Calculated properties

Ca<sub>3</sub>Te<sub>2</sub>Se (Immm) | GGA-PBEsol | hole mass (harmonic mean over directions): 0.328 m_e | shear modulus (Hill average): 27.97 GPa | Young's modulus (Hill average): 69.15 GPa | Poisson's ratio (Hill average): 0.236 | longitudinal speed of sound in a polycrystal: 4.333 km/s
PbSb2O6-type CaSb<sub>2</sub>O<sub>6</sub>, -1.5% biaxial strain in the (0001) plane | mBJ (remark: doubtful) | hole mass (harmonic mean over directions): 4.517 m_e
SrLi2GeS2Se2 (C2) | GGA-PBEsol | hole mass (harmonic mean over directions): 0.671 m_e
BaHfAs<sub>2</sub>O<sub>8</sub> (C2/m) | r2SCAN+D3(BJ)-ATM (remark: doubtful) | hole mass (harmonic mean over directions): 3.594 m_e
GaAl<sub>5</sub>N<sub>3</sub>P<sub>3</sub> (P3m1) | rMGGAC (remark: doubtful: the gap is so narrow that the bands may be inverted) | hole mass (harmonic mean over directions): 0.375 m_e
TlHfS2Cl (P21/m) | LDA (remark: doubtful) | hole mass (harmonic mean over directions): 1.335 m_e
Mg<sub>3</sub>Zn<sub>3</sub>GeO<sub>8</sub> (C2/m) | r2SCAN+D3(BJ)-ATM (remark: doubtful) | hole mass (harmonic mean over directions): 0.854 m_e
BaSeBr (Immm) | r²SCAN | hole mass (harmonic mean over directions): 1.984 m_e
NaAlP<sub>2</sub>Se<sub>3</sub>S<sub>3</sub> (P1) | LDA | hole mass (harmonic mean over directions): 0.900 m_e | energy of mixing from NaAlP2Se6 and NaAlP2S6 in the C2 structure: 5.589 meV/atom
ordered Cd<sub>0.6</sub>Mg<sub>0.4</sub>S<sub>0.8</sub>Se<sub>0.2</sub> (R3m) | SG4 | hole mass (harmonic mean over directions): 0.399 m_e
SrAl<sub>4</sub>S<sub>7</sub> (C2/c) | r2SCAN+rVV10 (remark: doubtful) | hole mass (harmonic mean over directions): 1.011 m_e
BaIn<sub>2</sub>O<sub>4</sub> (P2<sub>1</sub>/m) | AK13 (remark: doubtful) | hole mass (harmonic mean over directions): 1.758 m_e